Calculated properties

1. hexagonal lanthanum oxide (space group P3̄m1), copper incorporated on the lanthanum sublattice, charge +1, spin 1/2, about C1 symmetry, nucleus: Cu with 4 O at 1.84 to 1.88 Å and 2 La at 3.21 Å, part of the defect, 3.65 Å from the atom with the most spin: PBEsol on HSE06 geometries (remark: not checked against measurements; a lower, rearranged state exists) e²Qq/h for ⁶³Cu 53.0 MHz
2. m-hafnium oxide, zirconium-copper pair (Zr_Hf–Cuᵢ), charge 0, spin 1/2, about C1 symmetry, nucleus: Cu with 3 O at 1.95 to 2.19 Å, 1 Zr at 2.55 Å and 3 Hf at 2.63 to 2.74 Å, part of the defect, 2.55 Å from the atom with the most spin: r²SCAN on HSE06 geometries (remark: not checked against measurements; this charge is never the stable one) e²Qq/h for ⁶³Cu -39.8 MHz